At the r2SCAN+rVV10 level, Pb10Hf3Sn7O30 (R3) shows a bulk modulus B0 of 139 GPa.
At the r2SCAN+rVV10 level, BiTh3Te2 (P-3m1) shows a magnetization M of 0.00 μ_B/atom.
According to DFT-r2SCAN, Ba2C12HF (P-6m2, #187) has a G-modulus of 86 GPa and a Young's modulus of 214 GPa.
According to DFT-r2SCAN, RbVWO6 (Cc) has a theoretical density of 5.29 g/cm³, an energy relative to competing phases of 4 meV per atom and a cohesive energy per atom of 5.82 eV per atom.
According to DFT-r2SCAN, AgMgAuGeTe4 (I-4) has an E_form of -0.29 eV per atom.
At the DFT-r2SCAN level, SrCaMg4BiSb3 (P3m1, #156) shows an E_form of -0.87 eV per atom.
According to Boltzmann equation in PET-MAD, on a structure that the potential relaxed and DFT didn't, SrLaBi3Si3O13 (P63, #173) (temperature: 300) has a relative coherence contribution to the lattice thermal conductivity at 300 K (BTE, machine-learned potential) of 50.78 %, a 4ph share of the total scattering rate of heat-carrying phonons at 300 K (phonon BTE with an ML potential) of 10.5 %, a phonon mean free path at which the normalized cumulative κL reaches 0.5 (BTE with an MLFF, T = 300 K) of 7.9 nm, an aa component of the lattice thermal conductivity tensor at 300 K (phonon Boltzmann equation, ML interatomic potential) of 0.90 W m-1 K-1, a lattice thermal conductivity κb at 300 K from BTE calculations with an ML potential of 0.90 W m-1 K-1 and a lattice thermal conductivity along [001] at 300 K obtained by solving the BTE with MLIP force constants of 1.18 W m-1 K-1.
At the DFT-r2SCAN level, Ca3TlN (Pm-3m) shows a bulk modulus B0 of 53 GPa.
At the DFT-r2SCAN level, a (110) slab of LiBO2 (I-42d, #122) shows a surface energy per unit area of 0.89 J/m².
According to r2SCAN+rVV10, a (100) slab of ordered CuIn0.5Al0.5Se0.5S1.5 (P1, #1) has a surface energy per unit area of 0.65 J/m².
According to DFT-r2SCAN, a (010) slab of MnRuSn (Pnma, #62) has a work function of 4.32 eV.
At the HSE06+D3 level, BS (P63/mmc, #194) shows a volume of 13.2 Å3/atom.
At the DFT-r2SCAN level, Cr3BeSiB4 (Imm2, #44) shows an ω_log (r2SCAN) of 32.0 meV, a r2SCAN London penetration depth λL in the clean limit of 70 nm, a clean-limit coherence length (r2SCAN) of 443 nm, a relative spread of the superconducting gap Δk across the Fermi surface in r2SCAN of 122 % and an electron–phonon coupling constant times mean square phonon energy in r2SCAN of 634 meV².
At the DFT-HSE06 level, Cs4BiZnInTe3 (Pma2, #28) shows an E_form of -0.87 eV per atom.
According to DFT-HSE06, Na2PtO2 (Immm, #71) (temperature: 300) has a lattice contribution to the thermal conductivity at 300 K, maximum over all directions (Boltzmann transport, HSE06) of 50.62 W m-1 K-1, an average isotopically pure lattice thermal conductivity at 300 K (BTE, HSE06) of 22.19 W m-1 K-1, a relative weight of the four-phonon channel in the scattering of phonons that carry heat, from HSE06-based Boltzmann transport at 300 K of 13.7 %, a mean free path above which phonons carry half of the heat at 300 K (Boltzmann transport, HSE06) of 61.7 nm, an a-axis lattice thermal conductivity at 300 K (BTE, HSE06) of 8.42 W m-1 K-1 and a lattice contribution to the thermal conductivity along b at 300 K (Boltzmann transport, HSE06 hybrid functional) of 50.62 W m-1 K-1.
According to r2SCAN, at 300 K with vibrations, PON (I41/a, #88) has a vibrationally corrected r²SCAN volume at 300 K of 16.10 Å3/atom.
Experimentally, GeTe (R3m) has a formation enthalpy of -7.8 kcal/mol (298 K). According to r2SCAN+rVV10, GeTe (P63mc, #186) has an E_form of 0.16 eV per atom.
According to DFT-r2SCAN, NiIrO4 (P2/c, #13) has an E_form of -0.92 eV per atom.
According to DFT-r2SCAN, Ti4Sb2O (I4/mmm, #139) has a magnetization M of 0.00 μ_B/atom.
According to DFT-HSE06, AlTi2AsO8 (C222, #21) has a calculated Eg^dir of 4.03 eV, a calculated band-gap energy (incl. SOC) of 4.02 eV, a theoretical density of 4.24 g/cm³ and an energy relative to competing phases of 64 meV per atom.
At the HSEsol level, Li2Ti3Pd2CuIn3 (I-4m2, #119) shows an E_form of -0.41 eV per atom.
According to r2SCAN+U, Mg4NiO5 (P63/mmc, #194) has an E_form of -2.68 eV per atom.
At the DFT-r2SCAN level, CuAu3O6 (P1, #1) (temperature: 300) shows a phonon thermal conductivity along the c axis at 300 K from r2SCAN Boltzmann transport calculations of 33.46 W m-1 K-1.
According to rev-vdW-DF2, Sr2NbWO5N (Pmmm, #47) has an E_form of -2.59 eV per atom.